Ga4AlSb5 in Cm, Va_{Sb}^× (site 5 of 5), 30-atom host supercell, chemical potentials taken from the elemental phases / PBEsol+D3 (remark: doubtful: it includes the strain energy of another functional's geometry) / E_f 3.56 eV
anhydrite III (calcium sulfate) in P6_222, Va_{S}^×, 36-atom host supercell, chemical potentials taken from the elemental phases / DFT-PBEsol / E_f 9.27 eV
W2Mo in Fmmm, (010) surface, 4.5 Å film / DFT-PBE / work function φ 4.54 eV
SiGe in Pm, Ga_{Si} (site 3 of 6), 1 out of 12 / PET-MAD-S 1.6 (machine-learned potential) / ΔE_sub 0.12 eV
orthorhombic chromium monoboride, (001) slab, slab thickness = 5.8 Å / DFT-PBEsol / mean nearest-neighbour distance 1.927 Å / separation of the film's two opposite outermost atomic planes 4.354 Å / minimum distance between any two atoms 1.746 Å
SiO2 (silica), slab model of the (001) surface, thickness ~9 Å, Se replacing the outermost O atoms / DFT-PBE / E_vac − E_CBM 4.05 eV
TaWMo2Si8 in Pmmm, In_{Si} (next to 4 Mo, 5 Si and 1 Ta), In doping level: 12.5% / DFT (LDA) / density of electronic states g(E) within roughly 0.4 eV on either side of the Fermi level 0.313 states/eV per atom
Sn2GeSeTe2 in P3m1 / revTPSS / theoretical electronic band gap 0.20 eV
Li2MgMn3O8 in R-3m, Va_{Li}^×, 56-atom host supercell / DFT-PBE / average outward movement of the atoms coordinating the defect site 0.032 Å / largest displacement of a host atom 0.072 Å
Hf4CN3 in Pm-3m, neutral C vacancy, 32-atom cell / DFT-r2SCAN / average outward movement of the atoms coordinating the defect site 0.054 Å / largest displacement of a host atom 0.054 Å
GaAl4P5 in Imm2, (100) slab, slab thickness = 5.8 Å / DFT-PBEsol / ionisation energy 5.57 eV
TaNbAl6 in Cmmm, Zr_{Nb}, 1-in-4 doping, with -0.75% equibiaxial strain parallel to (010), a {001} plane of the underlying tetragonal lattice / MACE-MPA-0 (machine-learned potential) / ΔE_sub -0.01 eV